Calculated properties

AgCuLi2S2 [P-4m2, tetragonal] by GGA-PBE (remark: doubtful: it includes the strain energy of another functional's geometry) → energy of mixing from LiCuS and LiAgS in the P42/mmc structure 5.371 meV/atom